Within PBE0-D3(BJ)//ωB97X-D3(BJ), the gas-phase dissociative ionization e⁻ + SiCl3(OSiMe3) → SiCl3⁺ + OSiMe3 + 2 e⁻ (remark: not checked against measurements) is found to have a thermochemical threshold at 0 K of 13.57 eV. Cu (Fm-3m, No. 225) (uniaxial tension along [100] superimposed on a constant hydrostatic pressure of 4 GPa, other stress components relaxed, stress and strain relative to the hydrostatic state) was studied in r2SCAN (remark: past the first instability in r2SCAN), where its volumetric strain at a tensile strain of 40% equals 21.7 %, its volumetric strain at a tensile strain of 42.5% equals 23.6 % and its volumetric strain at a tensile strain of 45% equals 25.4 %. Within rev-vdW-DF2, the (112) slab of tetragonal WSi2 with one Mg atom substituted at the W site 1.2 Å below its Si-terminated surface (Mg does not stay on-site when relaxed) (remark: this method missed its lab check on pure metals) is found to have an energy to replace one tungsten atom with magnesium using the elemental solids as reservoirs of 1.61 eV and an energy of the impurity at this site relative to the same kind of site 5.1 Å deep (negative means more stable here) of -0.57 eV. Within rev-vdW-DF2, CH3NC* on Ni(111) is found to have a minimum bond length from adsorbed-species carbon to surface nickel of 1.91 angstrom, a d_max(C-N) within the adsorbate of 1.43 angstrom and a d_C–H of the adsorbed species of 1.10 angstrom. The reaction Hf(NMe2)4 → Hf(NMe2)3* + NMe2* (Hf(NMe2)4 = tetrakis(dimethylamido)hafnium) at a full inhibitor layer of butylphosphonic acid (bound by BuPO3H2 → PC4H10O3* + ½ H2; 5.4 per nm²), less one molecule per cell, on clean W(110) (surface cell area 1.48 nm², p = 10 Pa) was studied in transition-state theory on rev-vdW-DF2//r2SCAN+rVV10 (remark: not checked against measurements; from a constrained structure, not a true saddle; the final products' energy is unknown; the inhibitors move aside, over an unknown barrier; the reference layer relaxed to a lower form; with estimated vibrations), where its log10 of the net turnover frequency in s⁻¹ at 150 °C, neglecting competing reactions equals -104.1, its log10 of the net turnover frequency in s⁻¹ at 250 °C, neglecting competing reactions equals -85.6 and its log10 of the net turnover frequency in s⁻¹ at 350 °C, neglecting competing reactions equals -72.9. the production of SiH3O⁻ plus BCl2 by dissociative attachment of a free electron to vapor-phase BCl2(OSiH3) was studied in PBE0-D3(BJ)//ωB97X-D3(BJ) (remark: not checked against measurements), where its thermochemical threshold at 0 K equals 3.14 eV. organosilicate glass (SiCOH) with one methyl group to each Si was studied in r2SCAN on r2SCAN+rVV10 cells (remark: the glass is a bond-switching model), where its static dielectric constant equals 3.07 and its electronic dielectric constant equals 2.14. An O atom (bonded to 3 Zn; 2.87 Å from the defect) at interstitial H (charge +1; as a hydroxyl; nearest metals Ga at 2.4 Å, Zn at 2.4 Å, Zn at 2.4 Å, Zn at 2.7 Å and Zn at 2.9 Å) in a-GaZnO (Ga:Zn = 1:2) was studied in r2SCAN (remark: such values missed their lab check; a learned potential made the glass; includes a lasting rearrangement of the glass), where its ¹⁷O quadrupolar coupling constant C_Q equals 4.91 MHz and its asymmetry parameter η of the electric field gradient tensor equals 0.31. Within ωB97M-V/C-PCM//B3LYP-D4, aqueous Ti–O hydrolysis (cluster: Ti(OH)3-OTi(OH)3, model for: TiO2, reagent: H2O, assisting species: NH3) (1 M etchant, +3 explicit H2O, hydrolytic cleavage) (remark: this method missed its lab check; the change with temperature is unreliable; the metal has fewer neighbors than in many solids, so may react far more easily than its film; the metal may hold too few waters; ωB97M-V's barriers on metals are below measured ones; forms with a further bridge, which can be much lower, were left out) is found to have a log10(k_Eyring/s⁻¹) per bond at 80 °C with 1 mol/L etchant of 6.1. An O atom (bonded to 4 Zn; 2.61 Å from the defect) at an O vacancy holding one H (charge -1; as H on metal; the missing O was bonded to 1 In, 1 Ga and 2 Zn; nearest metals Ga at 1.7 Å, Zn at 2.0 Å, Zn at 2.4 Å, In at 3.1 Å and Ga at 3.2 Å) in non-crystalline InGaZnO4 was studied in r2SCAN (remark: such values missed their lab check; a learned potential made the glass; it may ionize in a larger cell; metals trap two of the electrons, and in HSE06 such forms are almost never as stable as charge +1), where its ¹⁷O quadrupolar coupling constant C_Q equals 2.56 MHz and its asymmetry parameter η of the electric field gradient tensor equals 0.52. H_i–Se_Si in c-Si (charge +1, atom: Si with 3 Si at 2.34 to 2.36 Å and 1 Se at 2.44 Å, 2.4 Å from the defect) was studied in PBEsol ΔSCF on r2SCAN geometries (remark: such values missed their lab check; one k-point can split like atoms by about 0.3 eV; the frozen core may make Si's shifts 10 to 20% too large), where its ΔEB(Si 2p) relative to the perfect crystal equals 0.98 eV. Within harmonic transition-state theory on optB88-vdW//rev-vdW-DF2, the reaction Al(C2H5)2* + TiCpCl3* → Al(C2H5)2Cl* + TiCpCl2* on Al-terminated Al3Ti(110) (remark: the same calculation in rev-vdW-DF2 missed its lab check on barriers) is found to have a log10 of the reverse rate constant in s⁻¹ at 300 °C, per site at unit coverages of 5.8. Within LAK on r2SCAN geometries, an O atom (bonded to 4 In and 1 Zn at 2.12 to 2.41 Å) in amorphous In-Zn oxide (In:Zn = 5:1) (defect-free, quenched sample 1) (remark: such values missed their lab check; a learned potential made the glass; the sign means little, as η is near 1) is found to have a ¹⁷O quadrupolar coupling constant C_Q of -1.20 MHz. Within LAK on r2SCAN geometries, a Zn atom (bonded to 4 O; 3.76 Å from the defect) at an O vacancy (charge +2; the missing O was bonded to 2 In and 1 Zn; nearest metals In at 2.6 Å, In at 2.6 Å, Zn at 2.9 Å, Ga at 3.1 Å and In at 3.5 Å) in amorphous In-Ga-Zn-O (In:Ga:Zn = 3:1:1) (remark: such values missed their lab check; a learned potential made the glass; includes a lasting rearrangement of the glass; the sign means little, as η is near 1) is found to have a C_Q(⁶⁷Zn) of -20.9 MHz. Within rev-vdW-DF2//r2SCAN+rVV10, the reaction O-AlEt2* + H → O-AlEt(CH2CH2)* + H2 (hydrogen abstraction by a radical; following O-H* + AlEt3 → O-AlEt2* + C2H6; the grafted Al is bonded to one O and one OH of the surface) on α-cristobalite SiO2(101) with 4.9 single silanols per nm² (1.63 nm² cell) (remark: not checked against measurements) is found to have a ΔE_rxn (separated reactants → separated products) of -0.44 eV, an energy change on going from infinitely separated reactants to surface-bound products, before any desorb of -0.48 eV and a desorption energy E_des of the gaseous product of 0.05 eV. Within transition-state theory on optB88-vdW//r2SCAN+rVV10, the reaction O-H* + HfCpCl3 → O-HfCl3* + CpH (HfCpCl3 = trichloro(cyclopentadienyl)hafnium) at a full inhibitor layer of (dimethylamino)trimethylsilane (bound by SiMe3(NMe2) + H* → SiC3H9* + C2H7N; 2.5 per nm²), less one molecule per cell, on amorphous HfO2 with 6.7×10¹⁴ OH/cm² (surface cell area 1.19 nm², p = 10 Pa) (remark: not checked against measurements; one patch of a glass that a learned potential made; with estimated vibrations) is found to have a common logarithm of the forward reaction rate coefficient (per second, from the adsorbed state) at 250 °C of 3.6. single Pt atom on Se-deficient freestanding monolayer 1T-HfSe2, with a closest pair of Se atoms removed from the top and bottom surfaces was studied in r2SCAN+rVV10 (remark: this method missed its lab check; may not be converged; the empty opening is metastable), where its ΔETS for atom permeation, referenced to the gas-phase atom equals -6.83 eV, its energy of the penetration transition state referenced to bulk Pt equals -0.72 eV and its energy relative to an adatom on the pristine sheet at the transition state for passing through equals -2.26 eV. the dissociation of adsorbed SiN(CH3)2 into adsorbed N(CH3)2 and Si on Co/Si-terminated CoSi(100) was studied in r2SCAN+rVV10//rev-vdW-DF2 (remark: the same calculation in rev-vdW-DF2 missed its lab check; no saddle was found on the path; the slab's lower magnetic state isn't used), where its energy barrier of the proposed pathway from the adsorbed reactant equals 0.29 eV. Within rev-vdW-DF2//r2SCAN+rVV10, tricarbonyl(2,3-dimethylbutadiene)ruthenium adsorbed on a full inhibitor layer of acetic acid (bound by AcOH → C2H3O2* + ½ H2; 7.6 per nm²) on bare Ru(0001) (1.57 nm² cell) (remark: not checked against measurements) is found to have a molecular adsorption energy, E(surface + molecule) − E(surface) − E(molecule) of -0.36 eV. Within PBEsol, the fcc Cu(111) / Ti-terminated C49 TiSi2(010) junction (layers bottom-up, 16:7 surface cells, max. strain 0.5%, close-packed directions parallel) (remark: the same calculation in r2SCAN missed its lab check; an idealized interface) is found to have a Cu/TiSi2 work of adhesion, Cu lower and TiSi2 upper of 2.82 J m⁻². Within r2SCAN on r2SCAN+rVV10 geometries, an N atom (in C9H17HfN2; bonded to 2 C and Hf; accepting an H bond from N; one of 2 alike) of the adsorbed product of the step N-H* + HfCp(NMe2)3 → N-Hf(C5H5)(NMe2)2* + HNMe2 on β-Si3N4 (0001) with surface densities of 6.0 nm⁻² for NH2 and 6.0 nm⁻² for NH (adsorption density 0.67 nm⁻²) (remark: the product may have lower forms) is found to have a ground-state QTAIM charge of N of -1.31 e, a QTAIM charge of N in the presence of the core hole, including the hole's charge of -1.20 e, a Bader electron gain ΔN of the adsorbate in response to core ionization (overestimates the transferred charge) of 0.14 and an initial-state N 1s CLS range over like atoms (max − min) of 0.05 eV. Within r2SCAN+rVV10, the reaction O-AlMe(OiPr)* + H2O → O-Al(OH)(OiPr)* + CH4 (co-reactant's ligand exchange; following O-H* + AlMe2(OiPr) → O-AlMe(OiPr)* + CH4; the grafted Al is bonded to one O and one OH of the surface) on (0001)-oriented α-Al2O3 with a hydroxylated surface, 15.3 bridge-bonded OH per nm² (1.37 nm² simulation cell) is found to have a d(H–C) at the TS (bond formed) of 1.51 angstrom, a d(Al–O) at the TS (bond formed) of 2.00 angstrom, a R(O-H) in the transition-state geometry, bond broken of 1.15 angstrom, a R(Al-C) in the transition-state geometry, bond broken of 2.21 angstrom and a lower bound on ν_imag at the transition state of 874 cm⁻¹. the reaction Al(CH3CH(CH2)CH3)3F* + TiF3* → Al(CH3CH(CH2)CH3)2F* + Ti(CH3CH(CH2)CH3)F3* on Al-terminated γ-TiAl(110) was studied in rev-vdW-DF2 (remark: this method missed its lab check), where its activation energy relative to the separately adsorbed reactants equals 0.33 eV. Within PBEsol + harmonic transition-state theory on rescaled r2SCAN geometries and vibrations, an extra F atom in amorphous Ta36Si14N50 (mean over cells, no tunneling) (remark: not checked against measurements; a cell of the glass isn't fully settled; for H in metallic glasses such barriers are mostly above the measured ones; a learned potential made the glass; may be off by several orders of magnitude) is found to have a log₁₀(D/m² s⁻¹) at 25 °C of -46.9, a log₁₀(D/m² s⁻¹) at 100 °C of -38.8 and a log₁₀(D/m² s⁻¹) at 400 °C of -24.4. The etch step CH2F2(g) → CH2F (on 1 O and 1 Ti) + F (on 1 Ti) (CH2F2 breaking its C-F bond) on clean rutile TiO2(110) surface (in-plane supercell area: 1.15 nm2) was studied in transition-state theory on rev-vdW-DF2//r2SCAN+rVV10 (remark: not checked against measurements; sensitive to the slab's thickness), where its log10 r (r in s⁻¹ per free site) from the gas phase at 1 Torr, 25 °C equals -13.2, its log10 r (r in s⁻¹ per free site) from the gas phase at 1 Torr, 250 °C equals -7.0, its log10 r (r in s⁻¹ per free site) from the gas phase at 1 Torr, 600 °C equals -3.4, its log10 of the first-order rate constant in s⁻¹ for reaction of the adsorbed reactant at 25 °C equals -10.8, its log10 of the first-order rate constant in s⁻¹ for reaction of the adsorbed reactant at 250 °C equals -0.7 and its log10 of the first-order rate constant in s⁻¹ for reaction of the adsorbed reactant at 600 °C equals 4.8. Within PBE0-D3(BJ) on r2SCAN+rVV10 geometries, the reaction Si-Si + H2O → Si-OH + H-Si of one molecule with one Si-Si bond in silicon-rich hydrogenated amorphous silicon nitride (SiN:H) with 13% H (modelled as Si52N56H16) (at one 2.6 Å bond picked for a low transition state, with the attacked Si bonded to 2 N and 2 Si, and the leaving Si to 1 N and 3 Si at angles of 109°, 112° and 126° to the bond) (remark: not checked against measurements; the glass is a bond-switching model) is found to have a ΔE(free molecule + empty glass → pre-reaction complex) of -0.70 eV. Within ωB97M-V, the gas-phase reaction CH3CH(CH3)NCCH2 → CH3CHCH2 + CH2CNH (remark: this method missed its lab check on main-group barriers) is found to have a single-step activation enthalpy at 298 K of 278.5 kJ/mol and a ΔS‡(298 K, 1 bar), single step of 19 J/(mol K). Within scalar-relativistic LDA, the Al–Fe pair (neutral atoms, isolated) (lowest-lying state found, central collision (b = 0), energy in the centre-of-mass frame) (remark: not checked against measurements) is found to have a minimum approach distance at an energy of 1000 eV of 0.4371 angstrom and a minimum approach distance at an energy of 3000 eV of 0.2893 angstrom. The etch step *AlBr + *Br → AlBr2(g) (the Al is an adatom, and takes Br from the terrace) on Al(111) with a terrace Br coverage of 0.9 nm⁻² (in-plane supercell area: 1.10 nm2) was studied in r2SCAN+rVV10 (remark: the saddle may be that of another motion), where its zero-point correction to the activation barrier equals 0.00 eV. Within B2GP-PLYP-D3(BJ)//ωB97X-D3(BJ), the gas-phase dissociative electron attachment e⁻ + nacnac → CH3NC(CH3)CHCCH3⁻ + NMe (parent molecule: the neutral radical of the N,N'-dimethyl-2,4-pentanediiminato ligand) (remark: not checked against measurements; spin-contaminated) is found to have a thermochemical threshold at 0 K of 2.78 eV. the P–Cs pair (neutral atoms, isolated) (lowest-lying state found, central collision (b = 0), energy in the centre-of-mass frame) was studied in scalar-relativistic r2SCAN (remark: not checked against measurements), where its minimum approach distance at an energy of 1 eV equals 2.156 angstrom, its minimum approach distance at an energy of 3 eV equals 1.951 angstrom, its minimum approach distance at an energy of 10 eV equals 1.696 angstrom, its minimum approach distance at an energy of 30 eV equals 1.439 angstrom, its minimum approach distance at an energy of 100 eV equals 1.131 angstrom and its minimum approach distance at an energy of 300 eV equals 0.832 angstrom. Within PBE0-D3(BJ)//ωB97X-D3(BJ), the gas-phase dissociative electron attachment e⁻ + MoCl2 → MoCl + Cl⁻ (remark: not checked against measurements) is found to have a thermochemical threshold at 0 K of 0.38 eV.